Calculated properties

With GGA-PBEsol, we obtain for tetragonal lithium yttrium sulfide (LiYS₂) (I4₁/amd) a minimum optical phonon frequency ω_min at the Γ point (imaginary modes negative) of 105.5 cm-1.

With HSE06+D3, we obtain for trigonal AlBrHgS (P3m1) a minimum optical phonon frequency ω_min at the Γ point (imaginary modes negative) of 15.01 cm-1.

With GGA-PBEsol, we obtain for tetragonal rubidium vanadium oxide (Rb₃VO₄) (I4̄2m) (lattice fixed to that of K₃VO₄) a minimum optical phonon frequency ω_min at the Γ point (imaginary modes negative) of -54.84 cm-1, a direction-averaged optical dielectric constant of 2.899, a long-wavelength index of refraction (isotropic average) of 1.703 and an optical anisotropy Δn (ne − no) of 0.000.

With SevenNet-0 (machine-learned potential), we obtain for tetragonal B₂Ir₂LaN (I4/mmm) a minimum optical phonon frequency ω_min at the Γ point (imaginary modes negative) of 67.28 cm-1.

With rVV10, we obtain for WNbS2Se2 (P-6m2) (on the lattice of WVS2Se2) a minimum optical phonon frequency ω_min at the Γ point (imaginary modes negative) of 24.80 cm-1.

Calculations on triclinic ordered NaCd₀.₅Zn₁.₅Al₀.₅Ga₀.₅Se₄ (P1) with MACE-MPA-0 (machine-learned potential) yield a minimum optical phonon frequency ω_min at the Γ point (imaginary modes negative) of 39.80 cm-1.

Calculations on tetragonal IrPt₄ intermetallic (I4/m) with r²SCAN yield a minimum optical phonon frequency ω_min at the Γ point (imaginary modes negative) of 98.17 cm-1.

Calculations on Ti6CN5 (P-3m1) with GGA-PBEsol yield a minimum optical phonon frequency ω_min at the Γ point (imaginary modes negative) of 132.1 cm-1, a ρph(300 K) in the ab plane of 16.17 uOhm cm, a c-axis ρe-ph at 300 K of 20.11 uOhm cm, a λe-ph of 0.588 and a mean free path of electrons at 300 K of 4.940 nm.

With r²SCAN, we obtain for rhombohedral magnesium bismuth oxide (MgBiO₃) (R3̄) (ε_biax = +2% in the (101̄0) plane) a minimum optical phonon frequency ω_min at the Γ point (imaginary modes negative) of 93.79 cm-1.

With GGA-PBEsol, we obtain for monoclinic ordered GeS₀.₇₅Te₀.₂₅ (C2/m) a minimum optical phonon frequency ω_min at the Γ point (imaginary modes negative) of -113.0 cm-1.

With HSE, we obtain for tetragonal titanium aluminum carbide (Ti₆Al₂C) (P4/mmm) a minimum optical phonon frequency ω_min at the Γ point (imaginary modes negative) of 153.5 cm-1.

With HSE, we obtain for rhombohedral BiRbSTe (R3m) a minimum optical phonon frequency ω_min at the Γ point (imaginary modes negative) of 44.24 cm-1.

Calculations on tetragonal Mg₂ScPd₃ intermetallic (P4/mmm) (under uniaxial strain of +1.5% in the [110] direction) with r²SCAN yield a minimum optical phonon frequency ω_min at the Γ point (imaginary modes negative) of 84.94 cm-1.

Calculations on orthorhombic Ge₄Pb₃Si (Amm2) with GGA-PBEsol yield a minimum optical phonon frequency ω_min at the Γ point (imaginary modes negative) of 15.98 cm-1.

With GAM, we obtain for tetragonal LaZn₃Al intermetallic (I4mm) a minimum optical phonon frequency ω_min at the Γ point (imaginary modes negative) of 91.96 cm-1.

With rVV10, we obtain for Zr2TeSe6 (C2/m) a minimum optical phonon frequency ω_min at the Γ point (imaginary modes negative) of 41.59 cm-1.

With PET-OMAD-S (machine-learned potential), we obtain for PdGe (P213) (at 15 GPa) a minimum optical phonon frequency ω_min at the Γ point (imaginary modes negative) of 75.21 cm-1.

Calculations on B19 TiAu (Pmma) (+1.5% biaxial strain in the (001) plane) with r²SCAN yield a minimum optical phonon frequency ω_min at the Γ point (imaginary modes negative) of 69.45 cm-1.

With GGA-PBEsol, we obtain for trigonal zirconium carbide (Zr₂C) (P3̄m1) a minimum optical phonon frequency ω_min at the Γ point (imaginary modes negative) of 175.4 cm-1.

With r2SCAN+D3(BJ), we obtain for scheelite-type O₄ScV (I4₁/a) (ε_biax = +0.75% in the (001) plane) a minimum optical phonon frequency ω_min at the Γ point (imaginary modes negative) of 186.7 cm-1, a direction-averaged optical dielectric constant of 5.552, a long-wavelength index of refraction (isotropic average) of 2.356 and an optical anisotropy Δn (ne − no) of -0.161.

Calculations on Ti2PdAg (Fm-3m) (on the lattice of Sc2PdAg) with GGA-PBEsol yield a minimum optical phonon frequency ω_min at the Γ point (imaginary modes negative) of -43.80 cm-1.

With r²SCAN, we obtain for trigonal SrMgCu₂Cd₂ intermetallic (P3̄m1) a minimum optical phonon frequency ω_min at the Γ point (imaginary modes negative) of 62.17 cm-1.

With PET-OMat-S (machine-learned potential), we obtain for monoclinic Ta₂VCrCo₂ intermetallic (C2/m) a minimum optical phonon frequency ω_min at the Γ point (imaginary modes negative) of 89.57 cm-1.

With HSE, we obtain for monoclinic zirconium nickel silicide (Zr₂NiSi) (P2₁/m) a minimum optical phonon frequency ω_min at the Γ point (imaginary modes negative) of 111.2 cm-1.